First-principles data

(100) FrLiPo surface [P4/nmm, No. 129], 15.4 Å film | r2SCAN | IP: 3.8 eV
(110) NbRhSb surface [F-43m, No. 216], 4.3 Å film | HSE06 | IP: 4.5 eV